Calculated properties

| compound | symmetry | functional | largest local moment [Bohr magnetons] | μ$_{0M}$ [T] | FM stabilisation energy against the most favourable competing order [meV per magnetic atom] |
|---|---|---|---|---|---|
| Ac$_2$MnTcO$_6$ | Pmma, orthorhombic | DFT (r2SCAN) | 3.94 | 0.00 | -70 |